gaseous TaS, name: tantalum monosulfide by ωB97M-V without VV10//ωB97X-D3(BJ) (remark: a ground state's spin is unsure) -> molecular dipole moment 3.30 D
H-covered Si(110), reaction GaCl3(g) + H* → GaCl2* + HCl(g) (exchange with a surface group; the two bonds swap partners) at a surface Si atom, 1.25 nm² cell by transition-state theory on HSE06-D3(BJ)//r2SCAN+rVV10 (remark: not checked against measurements; a higher saddle may lie on the way; other bonds change too) -> log10(k/s⁻¹) from the adsorbed state at 800 °C 6.3, log10(k/s⁻¹) from the adsorbed state at 1000 °C 7.4
a-GaZnO (Ga:Zn = 5:1), O atom (bonded to 3 Ga at 1.86 to 1.88 Å), quenched structure 1, no defects by HSE06 on r2SCAN geometries (remark: such values missed their lab check; a learned potential made the glass) -> ¹⁷O quadrupolar coupling constant C_Q 5.74 MHz
fluorinated monoclinic ZrO2(-111), with 18.0 F per nm², surface Zr atom (bonded to 3 O and 4 F; 2.3 Å below the surface's top heavy atom; one of 3 alike) by r2SCAN ΔSCF on r2SCAN+rVV10 geometries (remark: its lab check passed, but had no case like this; the surface is metastable, as it has a lower form; its calibration, in a metal, may not carry over; less sure for a transition metal in a compound) -> Zr 3d5/2 binding energy (referenced to the vacuum level, calibrated to one measured line) 189.86 eV
adsorbed CH$_{3}$C(O)O on Ru(10$\bar{1}$5) by optB88-vdW//rev-vdW-DF2 (remark: the same calculation in rev-vdW-DF2 missed its lab check) -> reaction energy to form it from the gases CH$_{4}$, H$_{2}$O and H$_{2}$ 0.19 eV
gas-phase reaction SiMe(NMe2)3 + NH3 → Si(NH2)(NMe2)3 + CH4 by transition-state theory on CCSD(T)//PBE0-D3(BJ) (remark: not checked against measurements; the barrier from the reactants' complex may be much higher) -> decadic logarithm of the rate per molecule (s⁻¹) at T = 200 °C with 100 Pa of the co-reactant -24.1, decadic logarithm of the rate per molecule (s⁻¹) at T = 300 °C with 100 Pa of the co-reactant -19.6, decadic logarithm of the rate per molecule (s⁻¹) at T = 400 °C with 100 Pa of the co-reactant -16.3
clean Si$_{0.75}$Ge$_{0.25}$(001)-(2×1) strained to Si (−1.0%), reaction SiH3CH3(g) → SiH2CH3* + H* (dissociative adsorption) at the two atoms of one dimer (bare Ge and bare Ge), periodic surface cell, 2.36 nm² by transition-state theory on RPBE//r2SCAN+rVV10 (remark: r2SCAN+rVV10 missed its lab check on barriers; one random arrangement of the alloy) -> log10 of the reaction rate per free site in s⁻¹ from the gas at 1 Torr and 400 °C -4.0, log10 of the reaction rate per free site in s⁻¹ from the gas at 1 Torr and 600 °C -2.5, log10 of the reaction rate per free site in s⁻¹ from the gas at 1 Torr and 800 °C -1.6, log10 of the reaction rate per free site in s⁻¹ from the gas at 1 Torr and 1000 °C -0.9
monoclinic HfO$_{2}$, silicon substitutional on hafnium, charge -1, spin 1/2, about C1 symmetry, nucleus: O with 1 Si at 1.67 Å and 2 Hf at 2.11 to 2.19 Å, 1.67 Å from the atom with the most spin by r2SCAN on HSE06 geometries -> ¹⁷O quadrupolar coupling constant C$_{Q}$ -3.19 MHz, Voronoi spin population of the atom 0.051 electrons
conversion of adsorbed CHCHCCHCHO and adsorbed oxygen into adsorbed CHCHCCHCO and adsorbed OH on Cu(111) by rev-vdW-DF2 (remark: not checked against measurements) -> reaction energy with each species adsorbed separately -0.10 eV
low-cristobalite SiO$_{2}$ (101) facet terminated by single silanols at 4.9/nm², N atom (in Cl3H3MoN2; bonded to 2 H and N; donating an H bond to O) of the adsorbed product of the step O-MoCl4* + N2H4 → O-MoCl3(NHNH2)* + HCl (earlier: MoCl5 binds at O-H and loses Cl as HCl), 0.61 nm⁻² coverage by r2SCAN on r2SCAN+rVV10 geometries (remark: the product may have lower forms) -> atoms-in-molecules (AIM) charge on N in the ground state -0.74 e, Bader charge of N with the core hole (hole charge included) -0.94 e, ground-state local spin moment of N -0.12 μ_B, spin moment on the nitrogen atom in the core-hole final state 0.00 μ_B, core-hole-induced increase in the adsorbate's Bader electron count (overestimates CT) 0.16
NH$_{2}$/NH-terminated β-Si$_{3}$N$_{4}$(0001) (6.0 NH$_{2}$ nm⁻², 6.0 NH nm⁻²), band of the scissor of NH2 bonded to two Si (one mode per cell) at the reacting site after the step N-MoCl4* + NH3 → N-MoCl3(NH2)* + HCl (earlier: MoCl5 binds at N-H and loses Cl as HCl; one surface proton had also moved), supercell cross-section 1.5 nm² by DFT-PBEsol (remark: not checked against measurements; the product may have lower forms) -> IR intensity per cell from the dynamic dipole normal to the surface 17 km/mol
InGaZnO$_{4}$ in the amorphous state, O atom (bonded to 3 In; 3.03 Å from the defect) at interstitial H (charge +1; as a hydroxyl; nearest metals In at 2.5 Å, Ga at 2.5 Å, Zn at 2.5 Å, In at 2.5 Å and In at 3.0 Å) by LAK on r2SCAN geometries (remark: such values missed their lab check; a learned potential made the glass) -> ¹⁷O quadrupolar coupling constant C_Q 4.75 MHz
a-InZnO (In:Zn = 1:5), O atom (bonded to 1 In and 2 Zn; to 1 In and 3 Zn without the defect; 2.94 Å from the defect) at an O vacancy (charge 0; the missing O was bonded to 1 In and 3 Zn; nearest metals Zn at 1.6 Å, Zn at 1.7 Å, In at 2.2 Å, Zn at 2.6 Å and Zn at 3.1 Å) by LAK on r2SCAN geometries (remark: such values missed their lab check; a learned potential made the glass) -> ¹⁷O quadrupolar coupling constant C_Q 3.94 MHz
HfZrO$_{4}$ (Pc, No. 7), complex of a fluorine substitutional on oxygen and a zirconium vacancy, polar orthorhombic phase, Hf and Zr in alternate (001) planes, charge -1, on the O site with 2 Hf at 2.04 to 2.13 Å and 1 Zr at 2.17 Å, atom: Hf with 6 O at 2.05 to 2.24 Å and 1 F at 2.13 Å, 2.1 Å from the defect by PBEsol ΔSCF on r2SCAN geometries (remark: such values missed their lab check, which had only other elements; the frozen core may make Hf's shifts 10 to 20% too large) -> Hf 4f core-level binding energy shift from the defect-free crystal -0.10 eV
an extra Y atom in amorphous Ta4N5, relaxed from the largest voids, mean over sites by DFT-r2SCAN (remark: a learned potential made the glass) -> Bader charge of Y at rest 1.92 e, Bader volume of Y at its equilibrium site 12.8 Å^3, local magnetic moment of Y in the relaxed position 0.0 μ_B, relaxed NN distance around Y 2.29 Å
free-standing single layer of 1T-PtSe$_{2}$ with one adsorbed platinum atom by rev-vdW-DF2 (remark: such values missed their lab check) -> ε(1+/0) − E$_{v}$ 0.11 eV, E$_{c}$ − ε(1+/0) 1.19 eV, ε(+1/0) − E$_{vac}$ -5.75 eV, ε(0/1−) − E$_{v}$ 1.39 eV, E$_{c}$ − ε(0/1−) -0.09 eV, ε(0/-1) − E$_{vac}$ -4.47 eV
polar orthorhombic ZrO$_{2}$ whose cation sites are 6.25% Al and 6.25% Y, with 3.12% of the O sites vacant to compensate, stress-free, one Zr$_{28}$Al$_{2}$Y$_{2}$O$_{62}$ SQS, monodomain, 1 = long axis, 3 = polarization direction with fluorite as the nonpolar reference by DFT-r2SCAN (remark: not checked against measurements; a more distorted form of the stress-free polar phase is lower) -> piezoelectric constant e$_{33}$ -1.79 C/m2, piezoelectric constant e$_{31}$ -1.82 C/m2, piezoelectric constant e$_{32}$ -1.63 C/m2, piezoelectric constant e$_{15}$ -0.25 C/m2, piezoelectric constant e$_{24}$ 0.80 C/m2
monoclinic (P21/c) HfO2 with Ba on 3.12% of the cation sites and compensating vacancies on 1.56% of the O sites, clamped to the polar phase's (001) plane at +1% biaxial strain, in its own lowest orientation, one quasi-random Hf31BaO63 cell by r2SCAN+rVV10 (remark: not checked against measurements) -> mean strain-clamped static permittivity, electronic plus ionic 18.3, clamped static out-of-plane κ for the long axis along the film normal and the 2-fold axis in the film plane 15.5, mean electronic dielectric constant 4.59, lowest principal static dielectric constant at constant strain 15.0, second-largest principal static permittivity at constant strain 19.7, greatest principal value of the static relative permittivity tensor at zero strain change 20.1
aqueous cleavage of the Si-N bond of Si(SiH3)(NH2)2-NHSiH3 (a cluster model of silicon-rich nitride) by HF, with 3 extra explicit water molecules and 1 M etchant, via an associative route by ωB97M-V/SMD//B3LYP-D4 (remark: this method missed its lab check) -> G(TS5) − G(separated reactants) for H transfer at 25 °C -9.1 kJ/mol, free energy of intermediate 5 (adduct) at 25 °C with respect to the separated reactants -19.6 kJ/mol, free energy of the product complex with respect to the isolated reactants at 25 °C -72.1 kJ/mol
elementary step CH$_{3}$N(C)CH$_{3}$* + * → CH$_{3}$N(C)CH$_{2}$* + H* on Rh(111) by harmonic transition-state theory on optB88-vdW//rev-vdW-DF2 (remark: the same calculation in rev-vdW-DF2 missed its lab check on barriers) -> log10(k$_{1}$/s⁻¹), forward step, T = 200 °C 0.1, log10(k$_{1}$/s⁻¹), forward step, T = 300 °C 2.2, log10(k$_{1}$/s⁻¹), forward step, T = 400 °C 3.7, log10(k$_{rev}$/s⁻¹) at 300 °C, per site at unit coverages 6.8
elementary step MoOI$_{2}$* + * → MoOI* + I* on Mo(321) by r2SCAN+rVV10//rev-vdW-DF2 (remark: this method puts whole depositions too far uphill; a bond is so stretched that an adsorbate may be little more than its pieces) -> reaction energy with each species adsorbed separately -0.34 eV
two-atom system of uncharged Li and Cr in free space, lowest-energy state found, with respect to the isolated atoms by scalar-relativistic LDA (remark: not checked against measurements) -> interatomic potential energy U(r) at r = 2.2 Å -1.022 eV
amorphous oxide with a metal composition of In:Ga:Zn = 1:3:2, O atom (bonded to 2 Ga and 1 Zn; 3.28 Å from the defect) at interstitial H (charge +1; as a hydroxyl; nearest metals Ga at 2.4 Å, In at 2.7 Å, In at 2.7 Å, Ga at 3.0 Å and Zn at 3.3 Å) by LAK on r2SCAN geometries (remark: such values missed their lab check; a learned potential made the glass) -> ¹⁷O quadrupolar coupling constant C_Q 4.92 MHz
wurtzite InN, arsenic substitutional on indium by DFT-r2SCAN -> As–N nearest-neighbour bond length for charge +2 1.86 Å, off-center displacement of As (charge state +2) 0.01 Å
transition state of the gas-phase reaction HfCp2Cl2 + cyclo[CH2SiH2CH2SiH2] → Hf(CH2SiH2CH2SiH2Cl)Cp2Cl, singlet path; second reactant: a molecular model of a carbosilane ring of two Si; surface modeled: a low-k organosilicate by ωB97X-D3(BJ) (remark: another of the model's groups binds in the highest saddle, which may lie too low) -> distance between the Hf and Cl atoms of the bond being broken 2.79 Å, Mayer bond order of the scissile hafnium–chlorine bond 0.46, distance between the Si and C atoms of the bond being broken 2.26 Å, Mayer bond order of the scissile silicon–carbon bond 0.52, r_Hf–C (forming bond) 2.44 Å, Hf–C Mayer bond order (forming bond) 0.62
adlayer of Cp on Co(0001), cell cross-section 0.85 nm^2 by rev-vdW-DF2 -> WF at 1.2 per nm² 4.23 eV, mean Bader partial charge summed over each adsorbate, at 1.2 adsorbates per square nanometer -0.46 e, WF at 2.4 per nm² 3.76 eV, mean Bader partial charge summed over each adsorbate, at 2.4 adsorbates per square nanometer -0.57 e, WF at 3.5 per nm² 3.54 eV, mean Bader partial charge summed over each adsorbate, at 3.5 adsorbates per square nanometer -0.63 e
Br atom transfer from adsorbed SiBrCl to the Si-terminated NbSi$_{2}$(10$\bar{1}$2) surface, leaving SiCl* by r2SCAN+rVV10//rev-vdW-DF2 (remark: not checked against measurements) -> reaction energy with each species adsorbed separately -1.07 eV
third transition state in the aqueous cleavage of the Si-F bond of SiH2(SiH3)-F (a cluster model of silicon after a halogen's etch) by water, 3 further explicit waters, in pure water, associative path; at this point: Si-F breaks and 2 H transfers by B3LYP-D4/C-PCM -> distance between the central Si and the leaving F 1.970 Å, unsigned wavenumber of the imaginary mode 564 cm-1
zinc blende GeSi, silver substitutional on silicon by DFT-HSE06 (remark: a charge may not be stable) -> minimum stable charge state -2 e
gaseous SnH(vinyl)⁻, doublet, anion of: hydrido(vinyl)tin by ωB97X-D3(BJ) -> centre-to-ligand Sn–H distance 1.800 Å, centre-to-ligand Sn–C distance 2.197 Å, C–Sn–H angle 93 deg
interstitial O in amorphous In-Ga-O with an In/Ga atomic ratio of 1/5, at a site where it rests at charge 0 as a peroxide ion, with O bonded to Ga at 1.88 Å, In at 2.13 Å, and O bonded to Ga at 1.86 Å by HISS (remark: a learned potential made the glass; not checked against measurements, and a related check on crystals missed; a single hole may be bound too weakly; one site in one model) -> E$_{c}$ − ε(0/1−) 1.28 eV, ε(0/1−) − E$_{v}$ 2.84 eV
the reaction SiCl2N(C(CH3)(NCH(CH3)2))(CH(CH3)2)* → iPr-amd* + SiCl2* on Si-terminated CoSi2(111), iPr-amd: N,N'-diisopropylacetamidinate by rev-vdW-DF2 (remark: not checked against measurements) -> reaction energy with each species adsorbed separately 0.08 eV